Calculated properties

low-density amorphous InGaZnO4 (5.53 g/cm³), In atom (with a share of the trapped electrons; neighbours O at 2.22, 2.23 and 2.26 Å; H at 1.82 Å; nearest metal In at 2.84 Å; 1.82 Å from the defect) at an O vacancy holding one H (charge -1; as H on metal; the missing O was bonded to 4 In; nearest metals In at 1.9 Å, In at 2.0 Å, In at 2.5 Å, In at 2.7 Å and Ga at 3.6 Å) by HSE06 on r2SCAN geometries (remark: such values missed their lab check, which had only other elements; a learned potential made the glass; metals trap two of the electrons, and in HSE06 such forms are almost never as stable as charge +1; includes a lasting rearrangement of the glass) -> quadrupole coupling C_Q of ¹¹⁵In -348 MHz, field-gradient asymmetry η 0.34